DFT-HSE06 predicts that a complex of S at a substitutional site and Al at a substitutional site in germanium (Ge) (ground-state configuration in each charge state) (remark: a charge isn't stable at this strain) has a defect level (0/-1) above E_v with +2% biaxial strain in the (001) plane, in the energetically preferred orientation of 0.455 eV.